Calculated properties

## Mg2AlNb6C3 (Cm)
r2SCAN+SOC results
enthalpy of formation: -0.45 eV atom⁻¹

## GdNi2Pd2In (Imm2)
DFT-PBEsol results
enthalpy of formation: -0.54 eV atom⁻¹

## AgSn4Sb5 (I4/mmm)
hybrid DFT (HSE06) results
remark: doubtful: it includes the strain energy of another functional's geometry
enthalpy of formation: 0.09 eV atom⁻¹

## Mg2NiBr6 (C2/m), 2D sheet, 1 monolayer
r2SCAN+D3(BJ) results
enthalpy of formation: -1.50 eV atom⁻¹

## Zn5Se3Te2 (R3m)
PET-OMat-S+D3(BJ) (machine-learned potential) results
enthalpy of formation: -0.53 eV atom⁻¹

## LiCuGa2Se4 (I-42m)
DFT (r2SCAN) results
enthalpy of formation: -0.80 eV atom⁻¹

## Nb6WIr (Amm2)
AM05 results
remark: doubtful: it includes the strain energy of another functional's geometry
enthalpy of formation: -0.20 eV atom⁻¹

## Mg2Ag3In (P-3m1)
vdW-DF3-opt1 results
remark: doubtful: it includes the strain energy of another functional's geometry
enthalpy of formation: -0.20 eV atom⁻¹

## Sr4Ag3AuBi4 (P-43m)
AM05 results
enthalpy of formation: -0.59 eV atom⁻¹

## Mn4FeRu3Ni4Ga4 (P-43m)
DFT (r2SCAN) results
enthalpy of formation: -0.30 eV atom⁻¹

## MgScTi4Ni6 (I4/mmm)
MACE-MPA-0 (machine-learned potential) results
enthalpy of formation: -0.39 eV atom⁻¹

## ZnSnO3 (Pnma)
LAK results
remark: doubtful: it includes the strain energy of another functional's geometry
enthalpy of formation: -1.86 eV atom⁻¹

## Ta3Nb3W4Mo2 (I4/mmm)
N12 results
enthalpy of formation: -0.09 eV atom⁻¹

## HgPF6Br (P1), sheet, 1 layer
vdW-DF3-opt2 results
remark: doubtful: it includes the strain energy of another functional's geometry
enthalpy of formation: -2.04 eV atom⁻¹

## YSeO3F (P2_1/c)
DFT-PBEsol results
enthalpy of formation: -2.46 eV atom⁻¹

## La2Ir3Ni (R-3m)
SevenNet-l3i5 (machine-learned potential) results
enthalpy of formation: -0.64 eV atom⁻¹

## TaSe4 (P4/mcc)
hybrid DFT (HSE06) results
remark: doubtful: it includes the strain energy of another functional's geometry
enthalpy of formation: -0.55 eV atom⁻¹

## MgZn5Se4Te2 (P31m)
PET-OMAD-S (machine-learned potential) results
enthalpy of formation: -0.66 eV atom⁻¹

## La3Zn2Sn2 (Immm)
optPBE-vdW results
remark: doubtful: it includes the strain energy of another functional's geometry
enthalpy of formation: -0.64 eV atom⁻¹

## rhombohedral BiAlO3 (R3c)
MS-B86bl results
remark: doubtful: it includes the strain energy of another functional's geometry
enthalpy of formation: -1.93 eV atom⁻¹

## CaCu2Pd2Zn2 (Imm2)
optB88-vdW results
remark: doubtful: it includes the strain energy of another functional's geometry
enthalpy of formation: -0.41 eV atom⁻¹

## Mo2CoNiGe2 (Pmc2_1)
OFR2 results
remark: doubtful: it includes the strain energy of another functional's geometry
enthalpy of formation: -0.15 eV atom⁻¹

## Cd6Te4SSe (Cm)
PET-OMat-S (machine-learned potential) results
enthalpy of formation: -0.50 eV atom⁻¹

## V2CrRh5 (Amm2)
DFT (r2SCAN) results
remark: not the ground state
enthalpy of formation: -0.34 eV atom⁻¹